Calculated properties

We ran r2SCAN ΔSCF on r2SCAN+rVV10 geometries on a surface Si atom (bonded to H and 2 Si, and to N of the adsorbate; 0.1 Å above the adsorbate-free surface's top heavy atom) beside reacted Sn(NMe2)4 (split into C6H18N3Sn (on Si) and C2H6N (on Si)) on silicon (100) surface in the 2×1 reconstruction with one hydrogen atom bonded to each dimer atom (adsorbed at a surface density of 0.85 × 10¹⁴ per cm²) (remark: its lab check passed, but had no case like this; other products may be lower) and found that its E$_{B}$(Si 2p3/2) (adsorbate-free surface E$_{vac}$ = 0, calibrated to one experimental line) is 104.45 eV, its Si 2p3/2 core-level shift with respect to the substrate line is 0.60 eV, its initial-state term of ΔE$_{B}$(Si 2p3/2) relative to the substrate line is 0.09 eV and its final-state contribution to the Si 2p3/2 core-level shift relative to the substrate peak is 0.51 eV.

We ran RPBE ΔSCF on r2SCAN+rVV10 geometries on a surface Si atom (bonded to 2 Co, and to N of the adsorbate; 0.1 Å above the adsorbate-free surface's top heavy atom; one of 2 alike) beside adsorbed atomic N on clean CoSi$_{2}$(111) with the surface stacking sequence Si/Co/Si (adsorbed at a surface density of 0.91 × 10¹⁴ per cm²) (remark: its lab check passed, but had no case like this; a bond of the surface opens) and found that its Si 2p3/2 core-level binding energy relative to E$_{F}$ (calibrated against one experimental peak) is 99.43 eV and its Si 2p3/2 core-level shift with respect to the substrate line is -0.07 eV.

When a surface Si atom (bonded to 4 O, and to N of the adsorbate; 1.5 Å below the adsorbate-free surface's top heavy atom) beside intact adsorbed NMe3 on dried amorphous SiO2, with strained, exposed Si and 1.4 free OH per nm² (coverage 0.69 per nm²) is calculated with PBEsol ΔSCF on r2SCAN+rVV10 geometries (remark: its lab check passed, but had no case like this; one small patch, and a learned potential made the glass; the surface is metastable, as it has a lower form), the E$_{B}$(Si 2p3/2) (adsorbate-free surface E$_{vac}$ = 0, calibrated to one experimental line) is 108.86 eV and the Si 2p3/2 core-level shift with respect to the substrate line is 0.29 eV.

We ran HSE06 ΔSCF on r2SCAN+rVV10 geometries on bare Si0.5Ge0.5(100), with buckled dimers (p(2×2)) (remark: one random arrangement of the alloy) and found that its Si 2p3/2 core ionization energy at an interior site around 4 Å deep (from the vacuum level, calibrated to one experimental peak) is 104.23 eV.

When a Si atom (bonded to N and 3 C; one of 2 alike) of intact adsorbed SiMe3(NHSiMe3) on Ru(0001), with a quarter layer of O in hcp hollows (2×2) (coverage 0.99 per nm²) is calculated with PBEsol ΔSCF on r2SCAN+rVV10 geometries (remark: its lab check passed, but had no case like this; the hole is probably overscreened in this small cell), the Si 2p3/2 core-level binding energy relative to E$_{F}$ (calibrated against one experimental peak) is 100.43 eV.

When a Si atom (in BrSi; bonded to Br, and to 2 Ru of the surface) of reacted SiBr4 (split into BrSi (on Ru), 2 × Br (on Al and Ru) and Br (on Ru)) on pristine RuAl(110) (adsorbed at a surface density of 1.00 × 10¹⁴ per cm²) is calculated with PBEsol ΔSCF on r2SCAN+rVV10 geometries (remark: its lab check passed, but had no case like this; other products may be lower), the Si 2p3/2 core-level binding energy relative to E$_{F}$ (calibrated against one experimental peak) is 99.82 eV.

When a Si atom (bonded to H and 3 C) of intact adsorbed SiHMe3 on Mo(110) surface with a 1/2 ML (2×1) oxygen overlayer in threefold sites (adsorbed at a surface density of 0.89 × 10¹⁴ per cm²) is calculated with PBEsol ΔSCF on r2SCAN+rVV10 geometries (remark: its lab check passed, but had no case like this; at best metastable, as a reacted form is lower), the Si 2p3/2 core-level binding energy relative to E$_{F}$ (calibrated against one experimental peak) is 100.20 eV.

We ran PBEsol ΔSCF on r2SCAN+rVV10 geometries on a surface Si atom (bonded to 4 Ni and Si, and to C of the adsorbate; level with the adsorbate-free surface's top heavy atom) beside reacted MgCp2 (split into C5H5Mg (on Ni) and C5H5 (on Ni and Si)) on clean NiSi(010) (Pnma setting, b the shortest axis) (adsorbed at a surface density of 0.89 × 10¹⁴ per cm²) (remark: its lab check passed, but had no case like this; the thin slab distorts; the surface is metastable, as it has a lower form; other products may be lower) and found that its Si 2p3/2 core-level binding energy relative to E$_{F}$ (calibrated against one experimental peak) is 99.74 eV and its Si 2p3/2 core-level shift with respect to the substrate line is -0.02 eV.

When a Si atom (bonded to 4 C) of intact adsorbed SiMe4 on adsorbate-free Rh (111) facet (adsorbed at a surface density of 1.01 × 10¹⁴ per cm²) is calculated with r2SCAN ΔSCF on r2SCAN+rVV10 geometries (remark: its lab check passed, but had no case like this; the hole is probably overscreened in this small cell), the Si 2p3/2 core-level binding energy relative to E$_{F}$ (calibrated against one experimental peak) is 99.92 eV.

We ran PBEsol ΔSCF on r2SCAN+rVV10 geometries on a Si atom (bonded to C and 3 Cl, and to N of the surface) of intact adsorbed Si(nPr)Cl3 on pristine TiN(100) (adsorbed at a surface density of 0.86 × 10¹⁴ per cm²) (remark: its lab check passed, but had no case like this; at best metastable, as a reacted form is lower; a bond of the surface opens) and found that its Si 2p3/2 core-level binding energy relative to E$_{F}$ (calibrated against one experimental peak) is 102.29 eV.

We ran RPBE ΔSCF on r2SCAN+rVV10 geometries on a Si atom (in C6H15NSi; bonded to H and N, and to 3 Co of the surface) of reacted SiH3(NiPr2) (split into C6H15NSi (on Co) and 2 × H (on Co)) on bare Co(0001) (coverage 1.19 per nm²) (remark: its lab check passed, but had no case like this; other products may be lower) and found that its Si 2p3/2 core-level binding energy relative to E$_{F}$ (calibrated against one experimental peak) is 99.76 eV.

We ran PBEsol ΔSCF on r2SCAN+rVV10 geometries on a surface Si atom (bonded to Ti and 2 Si, and to F and N of the adsorbate; 0.7 Å above the adsorbate-free surface's top heavy atom) beside reacted NF3 (split into N (on Si and Ti), F (on Si) and 2 × F (on Ti)) on clean C54 TiSi$_{2}$(001) surface (adsorbed at a surface density of 0.64 × 10¹⁴ per cm²) (remark: its lab check passed, but had no case like this; the thin slab distorts; the surface is metastable, as it has a lower form; other products may be lower) and found that its Si 2p3/2 core-level binding energy relative to E$_{F}$ (calibrated against one experimental peak) is 100.95 eV and its Si 2p3/2 core-level shift with respect to the substrate line is 1.79 eV.

We ran r2SCAN ΔSCF on r2SCAN+rVV10 geometries on a surface Si atom (bonded to 3 N, and to C of the adsorbate; 0.3 Å below the adsorbate-free surface's top heavy atom; one of 2 alike) beside intact adsorbed aniline on adsorbate-free β-Si$_{3}$N$_{4}$(0001) (adsorbed at a surface density of 0.67 × 10¹⁴ per cm²) (remark: its lab check passed, but had no case like this; the surface is metastable, as it has a lower form) and found that its E$_{B}$(Si 2p3/2) (adsorbate-free surface E$_{vac}$ = 0, calibrated to one experimental line) is 106.92 eV, its Si 2p3/2 core-level shift with respect to the substrate line is 0.11 eV, its initial-state term of ΔE$_{B}$(Si 2p3/2) relative to the substrate line is 0.14 eV and its final-state contribution to the Si 2p3/2 core-level shift relative to the substrate peak is -0.03 eV.

When a Si atom (in Cl5Si2; bonded to 3 Cl and Si) of the adsorbed product of the step O-H* + Si2Cl6 → O-Si(SiCl3)Cl2* + HCl (SiCl3 = trichlorosilyl) on hydroxylated α-Al$_{2}$O$_{3}$(0001) surface with 15.3 bridging OH groups per nm² (adsorbed at a surface density of 0.73 × 10¹⁴ per cm²) is calculated with HSE06 ΔSCF on r2SCAN+rVV10 geometries (remark: its lab check passed, but had no case like this; the product may have lower forms), the E$_{B}$(Si 2p3/2) (adsorbate-free surface E$_{vac}$ = 0, calibrated to one experimental line) is 106.04 eV.

We ran r2SCAN ΔSCF on r2SCAN+rVV10 geometries on a Si atom (in SiH3; bonded to 3 H, and to 2 O of the surface) of reacted SiH3Cl (split into SiH3 (on Hf and O) and Cl (on Hf)) on hydroxyl-covered monoclinic HfO$_{2}$($\bar{1}$11) with OH densities of 2.3 nm⁻² (terminal) and 2.3 nm⁻² (bridging) (adsorbed at a surface density of 0.76 × 10¹⁴ per cm²) (remark: its lab check passed, but had no case like this; other products may be lower) and found that its E$_{B}$(Si 2p3/2) (adsorbate-free surface E$_{vac}$ = 0, calibrated to one experimental line) is 106.64 eV.